DFT results

A substitutional Ir impurity at the Ti site (Ir_{Ti}) in Ti5Si3 (pentatitanium trisilicide) (P63/mcm, #193) (lowest-energy inequivalent site) was studied in DFT-r2SCAN, where its local magnetic moment on Ir equals 0 μB, its relaxation volume ΔV_rel equals -5.2 Å³, its closest Ir-Ti contact equals 2.57 Å and its closest Ir-Si contact equals 2.58 Å.